First-principles data

## low-cristobalite SiO₂(101) carrying 4.9 single silanol (≡Si–OH) sites per nm², etch step (*O)3Si(CH3) + CF3(g) → (*O)3Si(CH2•) + CHF3(g) (CF3• taking H), 1.63 nm² cell
RPBE//r2SCAN+rVV10 results
remark: not checked against measurements
adsorption energy before reaction (negative if bound): 0.16 eV
reaction energy (from the separated reactants to the separated products): -0.06 eV
reaction energy (from the separated reactants to the adsorbed products, before desorption): 0.07 eV
desorption energy of the gaseous product: -0.13 eV

## interstitial sulfur just below the silicon-terminated (10-12) surface of NbSi₂, 1.0 S atoms/nm², most stable site 2.15 to 4.3 Å deep
RPBE on rescaled rev-vdW-DF2 geometries results
remark: the same calculation in rev-vdW-DF2 missed its lab check on pure metals; metastable, as a structure with a displaced host atom lies over 1 eV lower
absorption energy (S taken from gaseous H2S minus H2, negative if exothermic): 4.28 eV
energy relative to S on the surface: 5.94 eV

## amorphous oxide with a metal composition of In:Ga:Zn = 1:1:4, O atom (bonded to 4 Zn; 3.00 Å from the defect) at an O vacancy with one H 3.0 Å away (charge -1; as H on metal; the missing O was bonded to 1 In and 2 Zn; the metals nearest to the vacant site are In at 1.5 Å, Zn at 1.7 Å, Zn at 2.6 Å, Ga at 3.1 Å and Zn at 3.1 Å)
LAK on r2SCAN geometries results
remark: such values missed their lab check; a learned potential made the glass; metals trap two of the electrons, and in HSE06 such forms are almost never as stable as charge +1
quadrupole coupling C_Q of ¹⁷O: -1.82 MHz

## sapphire (aluminium oxide), Al-site Tc (Tc(Al)), charge +1, spin 3/2, about C3 symmetry, nucleus: Tc with 6 O at 1.96 to 2.00 Å, part of the defect and with the most spin
hybrid DFT (HSE06) results
remark: not checked against measurements
quadrupole coupling eQVzz/h of ⁹⁹Tc: -2.45 MHz
field-gradient asymmetry η: 0.00

## Ia-3 phase of In₂O₃ with iodine incorporated at 2.08% of its oxygen sites (9.5×10²⁰ dopants per cm³), periodic array of neutral dopants, at the undoped r2SCAN lattice, no spin-orbit coupling
LAK on r2SCAN geometries results
remark: not checked against measurements
theoretical mean energy of the second-lowest impurity band in the gap (above the valence band edge): 0.57 eV
theoretical bottom of the second-lowest impurity band in the gap (above the valence band edge): 0.56 eV
theoretical top of the second-lowest impurity band in the gap (above the valence band edge): 0.59 eV
filling of the second-lowest impurity band in the gap: 100 %
share on I of the second-lowest impurity band in the gap: 23 %
share on I's neighbors of the second-lowest impurity band in the gap: 4 %

## amorphous Al2O3 on bixbyite In2O3(001), O atom (bonded to 1 Mg at 2.10 Å and 3 In at 2.10 to 2.23 Å; bonded to the added Mg; 2.4 Å into the bixbyite In2O3 from the interface) at Mg on In's site with added H (charge 0; 3.8 Å into the bixbyite In2O3 from the interface) in a stack
r2SCAN ΔSCF on HSE06 geometries results
remark: atoms' shifts narrowly missed their lab check; one small model of the interface
core-level O 1s binding-energy shift (relative to the same atom without the defect): -0.28 eV

## (V_O + H) near the interface of amorphous SiO₂ with overlying monoclinic HfO₂(001), 0.7 Å into the monoclinic HfO2 from interface 1
hybrid DFT (HSE06) results
remark: one site in one model; the passivant doesn't stay bonded at the defect; its depth differs with its charge; this method missed its lab check
isotropic Hf-177 hyperfine coupling of the atom with the most spin (charge state +2): 290.0 MHz

## gaseous InMe(iBu), name: isobutyl(methyl)indium
binary-encounter-Bethe (BEB) theory on G0W0 levels//ωB97X-D3(BJ) results
remark: not checked against measurements
electron-impact ionization rate coefficient (Maxwellian electrons, kT = 2 eV): 1.1e-15 m³/s
electron-impact ionization rate coefficient (Maxwellian electrons, kT = 3 eV): 6.4e-15 m³/s
electron-impact ionization rate coefficient (Maxwellian electrons, kT = 5 eV): 3.3e-14 m³/s
electron-impact ionization rate coefficient (Maxwellian electrons, kT = 10 eV): 1.5e-13 m³/s